| crystal | symmetry | functional | remark | net magnetic moment μ [μ_B/atom] |
|---|---|---|---|---|
| cubic molybdic oxide | I23 | r²SCAN+U | - | 0.00 |
| monoclinic V₂ZnCuO₆ | C2 | r²SCAN+U | the magnetic order is undecided | 0.10 |
| ScTiVN3 | Imm2 | r2SCAN | - | 0.00 |
| orthorhombic Pt₂Ir₃P₂ | Cmcm | r²SCAN+rVV10 | - | 0.00 |
| rhombohedral NiCdMg₃Ca₂S₇ | R3m | r2SCAN | - | 0.00 |
| ZnZrTe3 | Pc | r²SCAN+rVV10 | - | 0.00 |
| VSiF7 | P21/m | r²SCAN+U+rVV10 | the magnetic order is undecided | 0.22 |
| Mn9Ga4Al3 | P4/mmm | r2SCAN | - | 0.00 |
| Ca2CoFe2N3 | Immm | r2SCAN | - | 0.00 |
| Na4SrLa3Ta2V6O24 | P1 | r2SCAN | the magnetic order is undecided | 0.05 |
| monoclinic InCuCa₂ | P2₁/m | r2SCAN | - | 0.00 |
| monoclinic Al₂FeSi₂ | C2/m | r2SCAN | - | 0.00 |